Computed values

LAK on r²SCAN geometries predicts that a Zn atom (bonded to 4 O at 1.93 to 2.12 Å) in amorphous indium gallium zinc oxide with an atomic ratio of In:Ga:Zn = 3:1:2 (no defects, quench #5) (remark: such values missed their lab check; a learned potential made the glass) has a QCC C_Q for Zn-67 of -22.2 MHz.

HSE06 on r²SCAN geometries predicts that a Zn atom (bonded to 4 O; 3.45 Å from the defect) at an O vacancy (charge 0; the missing O was bonded to 2 In, 1 Ga and 1 Zn; nearest metals Ga at 1.4 Å, Zn at 1.6 Å, In at 2.5 Å, In at 2.9 Å and Ga at 3.1 Å) in amorphous InGaZnO4 of low density (5.53 g/cm³) (remark: such values missed their lab check; a learned potential made the glass; the sign means little, as η is near 1) has a QCC C_Q for Zn-67 of 20.6 MHz.

r²SCAN with semicore states gives a Zn atom (bonded to 4 O at 1.95 to 2.17 Å) in amorphous indium gallium zinc oxide with an atomic ratio of In:Ga:Zn = 5:1:3 (no defects, quench #4) (remark: such values missed their lab check; a learned potential made the glass) a QCC C_Q for Zn-67 of 30.7 MHz.

r²SCAN with semicore states predicts that a Zn atom (bonded to 4 O at 1.95 to 2.08 Å) in amorphous In-Ga-Zn oxide (In:Ga:Zn = 1:1:4) (defect-free, quenched sample 1) (remark: such values missed their lab check; a learned potential made the glass) has a QCC C_Q for Zn-67 of 20.2 MHz.

HSE06 on r²SCAN geometries predicts that a Zn atom (bonded to 4 O at 1.89 to 2.08 Å) in amorphous In-Ga-Zn oxide (In:Ga:Zn = 2:2:1) (defect-free, quenched sample 2) (remark: such values missed their lab check; a learned potential made the glass) has a QCC C_Q for Zn-67 of 23.6 MHz.

r²SCAN with semicore states predicts that a Zn atom (bonded to 4 O at 1.96 to 2.07 Å) in amorphous In-Zn mixed oxide with a molar In-to-Zn ratio of 2:1 (no defects, quench #1) (remark: such values missed their lab check; a learned potential made the glass) has a QCC C_Q for Zn-67 of 19.9 MHz.

HSE06 on r²SCAN geometries gives a Zn atom (bonded to 5 O at 1.96 to 2.17 Å) in amorphous indium gallium zinc oxide with an atomic ratio of In:Ga:Zn = 5:1:6 (no defects, quench #3) (remark: such values missed their lab check; a learned potential made the glass; the sign means little, as η is near 1) a QCC C_Q for Zn-67 of -26.4 MHz.

DFT-r2SCAN gives a Zn atom (bonded to 5 O; 3.59 Å from the defect) at an O vacancy (charge +2; the missing O was bonded to 2 Ga and 1 Zn; nearest metals Ga at 2.1 Å, Zn at 2.4 Å, Zn at 3.1 Å, Ga at 3.2 Å and Zn at 3.5 Å) in amorphous indium gallium zinc oxide with an atomic ratio of In:Ga:Zn = 1:1:2 (remark: such values missed their lab check; a learned potential made the glass; the sign means little, as η is near 1) a QCC C_Q for Zn-67 of 18.5 MHz and an asymmetry parameter of the nuclear quadrupole interaction of 0.98.

HSE06 on r²SCAN geometries gives a Zn atom (bonded to 4 O; 3.83 Å from the defect) at interstitial H (charge +1; as a hydroxyl; nearest metals In at 2.7 Å, In at 2.8 Å, In at 2.9 Å, In at 3.0 Å and In at 3.1 Å) in amorphous indium gallium zinc oxide with an atomic ratio of In:Ga:Zn = 4:1:1 (remark: such values missed their lab check; a learned potential made the glass; includes a lasting rearrangement of the glass) a QCC C_Q for Zn-67 of 17.1 MHz.

LAK on r²SCAN geometries gives a Zn atom (bonded to 4 O; 3.96 Å from the defect) at an O vacancy holding one H (charge -1; as H on metal; the missing O was bonded to 1 In, 1 Ga and 1 Zn; nearest metals Zn at 1.8 Å, In at 1.8 Å, In at 2.8 Å, In at 2.9 Å and Ga at 3.1 Å) in amorphous indium gallium zinc oxide with an atomic ratio of In:Ga:Zn = 4:2:3 (remark: such values missed their lab check; a learned potential made the glass; metals trap two of the electrons, and in HSE06 such forms are almost never as stable as charge +1) a QCC C_Q for Zn-67 of 16.2 MHz.

HSE06 on r²SCAN geometries predicts that a Zn atom (bonded to 4 O; 3.60 Å from the defect) at an O vacancy holding one H (charge +1; as H on metal; the missing O was bonded to 3 In and 1 Ga; nearest metals Ga at 1.7 Å, In at 2.3 Å, In at 2.6 Å, In at 2.7 Å and In at 3.3 Å) in amorphous indium gallium zinc oxide with an atomic ratio of In:Ga:Zn = 3:1:1 (remark: such values missed their lab check; a learned potential made the glass) has a QCC C_Q for Zn-67 of 32.4 MHz.

LAK on r²SCAN geometries predicts that a Zn atom (bonded to 5 O at 1.98 to 2.26 Å) in amorphous In-Ga-Zn oxide (In:Ga:Zn = 2:1:1) (defect-free, quenched sample 4) (remark: such values missed their lab check; a learned potential made the glass) has a QCC C_Q for Zn-67 of -14.0 MHz.

HSE06 on r²SCAN geometries predicts that a Zn atom (bonded to 6 O; 2.97 Å from the defect) at interstitial H (charge +1; as a hydroxyl; nearest metals Ga at 2.3 Å, Ga at 2.3 Å, Zn at 2.7 Å, In at 2.8 Å and Zn at 3.0 Å) in amorphous In-Ga-Zn oxide (In:Ga:Zn = 2:1:2) (remark: such values missed their lab check; a learned potential made the glass) has a QCC C_Q for Zn-67 of 7.5 MHz.

LAK on r²SCAN geometries predicts that a Zn atom (neighbours O at 1.88, 1.95, 2.01 and 2.28 Å; nearest metal Ga at 2.87 Å; 2.53 Å from the defect) at an O vacancy (charge +2; the missing O was bonded to 2 In, 1 Ga and 1 Zn; nearest metals Zn at 2.5 Å, In at 2.8 Å, Ga at 2.8 Å, In at 3.3 Å and In at 3.5 Å) in amorphous indium gallium zinc oxide with an atomic ratio of In:Ga:Zn = 3:2:1 (remark: such values missed their lab check; a learned potential made the glass; includes a lasting rearrangement of the glass) has a QCC C_Q for Zn-67 of 36.6 MHz and an asymmetry parameter of the nuclear quadrupole interaction of 0.49.

LAK on r²SCAN geometries predicts that a Zn atom (bonded to 4 O at 1.96 to 2.13 Å) in amorphous In-Zn mixed oxide with a molar In-to-Zn ratio of 1:3 (no defects, quench #4) (remark: such values missed their lab check; a learned potential made the glass) has a QCC C_Q for Zn-67 of 23.7 MHz.

DFT-r2SCAN gives a Zn atom (bonded to 4 O; 3.14 Å from the defect) at interstitial H (charge -1; as a hydroxyl; nearest metals Ga at 2.4 Å, Zn at 2.4 Å, Zn at 2.7 Å, Zn at 3.1 Å and Zn at 3.2 Å) in amorphous Ga-Zn mixed oxide with a molar Ga-to-Zn ratio of 1:1 (remark: such values missed their lab check; a learned potential made the glass; metals trap two of the electrons, and in HSE06 such forms are almost never as stable as charge +1; includes a lasting rearrangement of the glass) a QCC C_Q for Zn-67 of -17.8 MHz and an asymmetry parameter of the nuclear quadrupole interaction of 0.75.